First-principles data

r2SCAN predicts that HfPdAu₂ [Pmmn, orthorhombic] has a shortest Au–Au distance of 2.82 Å and a shortest Hf–Pd bond length of 2.83 Å. r2SCAN predicts that Ba₈Ca₃Nb₅O₂₄ [I4/mmm, tetragonal] has a shortest Nb–O bond length of 1.89 Å, a shortest Ca–O bond length of 2.25 Å and a shortest Ba–O bond length of 2.85 Å. r2SCAN predicts that La2RhAu3Ga4 [P-4m2] has a shortest Au–Ga bond length of 2.54 Å, a shortest Rh–Ga bond length of 2.54 Å and a shortest La–Au bond length of 3.34 Å. r2SCAN gives Zr3CuZn8 [R3m] a shortest Zn–Zn distance of 2.54 Å, a shortest Zr–Zn bond length of 2.94 Å and a shortest Cu–Zn bond length of 2.95 Å. r2SCAN predicts that Sc₄AgAu₂Ga [R3̄m, rhombohedral] has a shortest Sc–Au bond length of 2.91 Å, a shortest Sc–Ga bond length of 2.91 Å and a shortest Sc–Ag bond length of 2.94 Å. r2SCAN+rVV10 gives C₈H₈Br₂N₂OSTe [P1̄, triclinic] a shortest C–H bond length of 1.08 Å, a shortest C–N bond length of 1.31 Å, a shortest C–C distance of 1.36 Å, a shortest O–S bond length of 1.52 Å, a shortest C–Br bond length of 1.89 Å and a shortest N–Te bond length of 2.00 Å. r2SCAN+rVV10 gives Ba₂MnInTe₅ [Cmc2₁, orthorhombic] a shortest Mn–Te bond length of 2.72 Å, a shortest In–Te bond length of 2.74 Å and a shortest Ba–Te bond length of 3.41 Å. r2SCAN+rVV10 gives C8H10FeN4O6S2 [P-1] a shortest O–H bond length of 0.98 Å, a shortest N–H bond length of 1.03 Å, a shortest C–H bond length of 1.08 Å, a shortest C–O bond length of 1.27 Å, a shortest C–N bond length of 1.35 Å and a shortest C–S bond length of 1.69 Å. r2SCAN predicts that SrSiS₃ [C2/m, monoclinic] has a shortest Si–S bond length of 2.07 Å and a shortest Sr–S bond length of 3.10 Å. r2SCAN+rVV10 predicts that CsCoTiSe₃ [P2₁/m, monoclinic] has a shortest Co–Se bond length of 2.37 Å, a shortest Ti–Se bond length of 2.52 Å and a shortest Cs–Se bond length of 3.48 Å. r2SCAN+rVV10 predicts that La₅AuSe₄ [Immm, orthorhombic] has a shortest La–Se bond length of 3.02 Å and a shortest La–Au bond length of 3.05 Å. r2SCAN gives Sc₂ZnSb [Amm2, orthorhombic] a shortest Zn–Sb bond length of 2.74 Å and a shortest Sc–Zn bond length of 2.75 Å.